formula; symmetry; case; method; remark; surface formation energy [J/m^2]
Ba₂NiO₄; I4/mmm; (001) surface plane, 12.9 Å thick layer; PBEsol; -; 0.29
Hf₃N; P6₃22; (11-20) surface plane, 13.8 Å thick layer; HSE06; doubtful: it includes the strain energy of another functional's geometry; 2.86
Pb₄SSe₄Sn; C2/m; (100) surface plane, 12.3 Å thick layer; r2SCAN+SOC; doubtful: it includes the strain energy of another functional's geometry; 0.30
Al₃Mn; P4₂/mnm; (100) surface plane, 9.3 Å thick layer; PET-OMat-S (machine-learned potential); -; 1.63
Y2GeSb; Cmcm; (001) surface, 8.2 Å film; r2SCAN; -; 1.05
Ba₂Bi₂Mg; Cmc2₁; (100) surface plane, 7.5 Å thick layer; r2SCAN+D4+SOC; doubtful: it includes the strain energy of another functional's geometry; 0.72
Pd₂Te₃; R-3m; (11-20) surface plane, 6.0 Å thick layer; SevenNet-0 (machine-learned potential); -; 0.23
cadmium hexafluorozirconate; Fm-3m; (001) surface plane, 8.4 Å thick layer; r2SCAN; -; 0.30
Pd₃Pt₃Rh; R-3; (0001) surface plane, 9.0 Å thick layer; BEEF-vdW; doubtful: it includes the strain energy of another functional's geometry; 1.46
ZrSe2; Pca21; (100) surface, 10.0 Å film; PBEsol; -; 0.86
PbS2; Pnnm; (001) surface, 10.9 Å film; MACE-MPA-0 (machine-learned potential); -; 0.23
CdGa₄SSb₄; R3m; (11-20) surface plane, 4.3 Å thick layer; PBEsol; -; 0.43